Mg$_{2}$V$_{3}$O$_{8}$ in C2/m, No. 12 was studied in r²SCAN, where its largest spin moment on one atom equals 0.979 μB.
Within LDA, Cd$_{3}$SnTe$_{4}$ in Pm-3m, No. 221 (+0.75% shear deformation between [110] and [001]) is found to have a density of states within about 0.2 eV of the Fermi level of 0.209 states/eV per atom, an energy relative to the unstrained cell of 0.090 meV/atom and a shear stress of 0.157 GPa.
Within r²SCAN, Y$_{2}$Ir$_{4}$InGe$_{3}$ in P-4m2, No. 115 is found to have a volume of 18.4 Å³/atom.
C$_{10}$H$_{6}$As$_{4}$O$_{4}$ in Fmmm, No. 69 (+2.4% equibiaxial strain in (001), other strain components zero) was studied in r²SCAN, where its density of states within about 0.4 eV of the Fermi level equals 0.049 states/eV per atom.